DFT results

Task: estimate the RPBE ΔSCF on r2SCAN+rVV10 geometries result for a Br atom (in Br2Si; bonded to Si) of reacted SiBr4 (split into Br2Si (on Ir and O) and 2 × Br (on Ir)) on Ir(111) with one fcc-bound O atom per four top-layer Ir atoms (2×2 periodicity) (coverage 0.98 × 10¹⁴ cm⁻²) (remark: not checked against measurements; other products may be lower).
Answer: Br 3d5/2 binding energy shift relative to Br bonded to Si in gas-phase SiBr₄ (work function of the adsorbate-free surface added) -2.02 eV

Task: estimate the PBEsol ΔSCF on r2SCAN+rVV10 geometries result for a Br atom (bonded to Hf of the surface; accepting an H bond from O) of reacted SiBr4 (split into Br3Si (on Hf and O) and Br (on Hf)) on hydroxylated monoclinic HfO2(-111), with 2.3 terminal OH and 2.3 bridging OH per nm² (coverage 0.76 per nm²) (remark: not checked against measurements; other products may be lower).
Answer: Br 3d5/2 BE shift (reference: Br attached to Si in SiBr₄ vapor) -3.45 eV

Q: What does r2SCAN ΔSCF on r2SCAN+rVV10 geometries give for a Br atom (bonded to Ti, and to Al of the surface; Br-Ti 2.77 Å, Br-surface Al 2.39 Å; one of 2 alike) of intact adsorbed TiBr4 on bare (0001) surface of α-Al₂O₃ (coverage 0.73 × 10¹⁴ cm⁻²) (remark: not checked against measurements; partly dissociated, with a bond stretched by over 18%)?
A: The Br 3d5/2 BE shift (reference: Br attached to Ti in TiBr₄ vapor) is -1.70 eV, the initial-state component of the Br 3d5/2 binding energy shift with respect to Br bound to Ti in gaseous TiBr₄ is -0.94 eV and the final-state relaxation contribution to the Br 3d5/2 chemical shift from bromine bonded to titanium in the free TiBr₄ molecule is -0.76 eV.

Task: estimate the RPBE ΔSCF on r2SCAN+rVV10 geometries result for a Br atom (bonded to Ti, and to Ti of the surface; Br-Ti 2.52 Å, Br-surface Ti 2.58 Å; one of 2 alike) of intact adsorbed TiBr4 on bare TiSi₂ (001) substrate (C54 phase) (coverage 0.64 × 10¹⁴ cm⁻²) (remark: not checked against measurements; the thin slab distorts; the surface is metastable, as it has a lower form; partly dissociated, with a bond stretched by over 18%).
Answer: Br 3d5/2 binding energy shift relative to Br bonded to Ti in gas-phase TiBr₄ (work function of the adsorbate-free surface added) -2.81 eV